First-principles data

| formula | space group | functional | result |
|---|---|---|---|
| V2SiGe | P21 | PET-OMAD-S (machine-learned potential) | Voigt–Reuss–Hill shear modulus 79.81 GPa; VRH Young's modulus 207.2 GPa; highest Γ-point phonon frequency of the simulation cell 439.4 cm-1; formation energy referenced to the P213 phases of VGe and VSi 6.463 meV per atom; Voigt-Reuss-Hill Poisson ratio ν_VRH 0.298; longitudinal sound speed in the polycrystalline material 6.660 km/s |
| In6PSb3As2 | C2, monoclinic | PET-MAD-S 1.6 (machine-learned potential) | Voigt–Reuss–Hill shear modulus 22.61 GPa; VRH Young's modulus 58.94 GPa; highest Γ-point phonon frequency of the simulation cell 289.6 cm-1; formation energy referenced to the C222 phases of In6PAs5 and In6PSb5 12.11 meV per atom; Voigt-Reuss-Hill Poisson ratio ν_VRH 0.303; calculated Vickers hardness (empirical relation) 3.414 GPa |
| ZnSeSC2O6F6 | R3 | SevenNet-0+D3(BJ) (machine-learned potential) | Voigt–Reuss–Hill shear modulus 9.91 GPa; VRH Young's modulus 24.65 GPa; highest Γ-point phonon frequency of the simulation cell 1113 cm-1; formation energy referenced to the R-3 phases of ZnS2C2O6F6 and ZnSe2C2O6F6 1.534 meV per atom; Voigt-Reuss-Hill Poisson ratio ν_VRH 0.244 |
| Cd2Zn2MgTe5 | P1, triclinic | PET-OMat-S (machine-learned potential) | Voigt–Reuss–Hill shear modulus 16.25 GPa; VRH Young's modulus 42.52 GPa; highest Γ-point phonon frequency of the simulation cell 236.8 cm-1; formation energy referenced to the I-4 phases of MgZn4Te5 and MgCd4Te5 2.242 meV per atom; Voigt-Reuss-Hill Poisson ratio ν_VRH 0.308; longitudinal sound speed in the polycrystalline material 3.390 km/s |
| Cu2TeCl6 | R-3, rhombohedral | PET-MAD-S 1.6+D3(BJ) (machine-learned potential) | Voigt–Reuss–Hill shear modulus 9.14 GPa; VRH Young's modulus 23.49 GPa; elastic constant C11 41.42 GPa; elastic constant C12 16.47 GPa; elastic constant C13 6.75 GPa; elastic constant C33 27.28 GPa |
| HgCd2SSe2 | P3m1, trigonal | PBEsol | Voigt–Reuss–Hill shear modulus 15.38 GPa; VRH Young's modulus 42.16 GPa; elastic constant C11 79.86 GPa; elastic constant C12 43.71 GPa; elastic constant C13 39.03 GPa; elastic constant C33 85.55 GPa |
| Al4PAs3 | P-4m2, tetragonal | PET-OMat-S (machine-learned potential) | Voigt–Reuss–Hill shear modulus 41.16 GPa; VRH Young's modulus 103.5 GPa; elastic constant C11 134.0 GPa; elastic constant C12 27.24 GPa; elastic constant C13 51.96 GPa; elastic constant C33 108.3 GPa |
| CuYNa2I5Br | P1, triclinic | PET-OMat-S (machine-learned potential) | Voigt–Reuss–Hill shear modulus 4.65 GPa; VRH Young's modulus 12.26 GPa; Voigt-Reuss-Hill Poisson ratio ν_VRH 0.318; longitudinal sound speed in the polycrystalline material 2.096 km/s; polycrystalline shear wave velocity 1.084 km/s; elastic Debye temperature θ_D 107.2 K |
| Li5H4F | C2/m, monoclinic | SevenNet-l3i5 (machine-learned potential) | Voigt–Reuss–Hill shear modulus 39.10 GPa; VRH Young's modulus 79.62 GPa; Voigt-Reuss-Hill Poisson ratio ν_VRH 0.018; longitudinal sound speed in the polycrystalline material 8.186 km/s; polycrystalline shear wave velocity 5.735 km/s; elastic Debye temperature θ_D 924.5 K |
| NbTa5C3 | P3m1, trigonal | MACE-MPA-0 (machine-learned potential) | Voigt–Reuss–Hill shear modulus 122.1 GPa; VRH Young's modulus 320.7 GPa; elastic constant C11 480.4 GPa; elastic constant C12 175.7 GPa; elastic constant C13 188.2 GPa; elastic constant C33 514.7 GPa |
| Al5GaN6 | P31m, trigonal | PET-OMAD-S (machine-learned potential) | Voigt–Reuss–Hill shear modulus 112.7 GPa; VRH Young's modulus 282.7 GPa; elastic constant C11 357.8 GPa; elastic constant C12 131.1 GPa; elastic constant C13 96.10 GPa; elastic constant C33 367.3 GPa |
| WZr4HfN6 | P3m1, trigonal | PET-MAD-S 1.6 (machine-learned potential) | Voigt–Reuss–Hill shear modulus 156.9 GPa; VRH Young's modulus 385.2 GPa; elastic constant C11 453.8 GPa; elastic constant C12 121.2 GPa; elastic constant C13 120.8 GPa; elastic constant C33 488.6 GPa |